Computed values

In experiments on GeSe (Pnma), the cohesive energy is 642 kJ/mol (heats of formation). In experiments on GeSe (orthorhombic, Pnma), the density is 5.6 g/cm³ (298 K). Calculations on GeSe (R3m) with r2SCAN+rVV10 yield a crystallographic density Dx of 5.17 g cm⁻³, a cohesive energy of 3.59 eV/atom and a density of states at the Fermi level of 0.026 per eV per atom. Calculations on Sc2BC2 (I4/mmm) (spin-orbit: if heavy) with r2SCAN with the coupling to phonons yield a Sommerfeld coefficient γ (r2SCAN, SOC-corrected where applicable) of 5.22 mJ/(mol K²). With r2SCAN+rVV10, we obtain for CsAlSb4 (Pnma) a magnetic moment per atom of 0.00 Bohr magnetons per atom. Calculations on BaCu2O4 (C2/m) with r2SCAN+U, at 300 K with vibrations yield a r2SCAN+U volume at 300 K including vibrational effects of 15.90 Å³/atom.